Ti2NiPd5 in I4/mmm
functional: r2SCAN
volume: 14 Å³ per atom

Li2InAsS4 in I-42m
functional: PBEsol
volume: 21 Å³ per atom

orthorhombic O6 Pd1 Pt2 Sr1 in #65, +4.5% biaxial (100) strain at constant perpendicular cell length
functional: SCAN
density of states within about 0.2 eV of the Fermi level: 0.183 states/eV per atom

tetragonal Fe1 Pd1 Pt2 in #123, -0.75% uniaxial strain parallel to [110]
functional: LDA
density of states within about 0.2 eV of the Fermi level: 1.212 states/eV per atom
largest spin moment on one atom: 3.074 μB

trigonal Cd3 S2 Te2 Zn1 in #156
functional: HSE06
calculated band gap: 1.0 eV

rhombohedral Ag1 Br2 Rb1 in #166, with the lattice vectors of RbKBr2
functional: PBEsol
remark: without LO-TO splitting
highest zone-center phonon frequency: 84 cm⁻¹

tetragonal As6 Ga7 N1 in #119
functional: DD-r²SCANH+SOC
calculated band gap: 0.8 eV

Be4Se3O in P-43m
functional: AFQMC
cohesive energy: 4.324 eV/atom